Computed values

Crystal; Case; Functional; Remark; C_Q(¹⁷O) [MHz]; η (EFG)
amorphous InGaZnO4 (cooled at 3 K/ps); "O atom (bonded to 2 In and 1 Ga; 2.87 Å from the defect) at an O vacancy (charge +2; the missing O was bonded to 2 Ga and 2 Zn; nearest metals Ga at 2.1 Å, Zn at 2.2 Å, Zn at 2.3 Å, Ga at 2.3 Å and In at 3.4 Å)"; r2SCAN; "such values missed their lab check; a learned potential made the glass"; 4.59; 0.32